{"compound": "GaAlO3", "space_group": "R-3", "method": "G0W0 from r2SCAN", "hole complexity factor (G0W0)": 5.7, "G0W0 hole effective mass along the lightest direction [m₀]": 1.62, "G0W0 hole effective mass along the heaviest direction [m₀]": 2.11, "assured p-type complexity factor calculated with G0W0": 5.7, "assured valence-band density of states effective mass in the G0W0 approximation [m₀]": 6.14}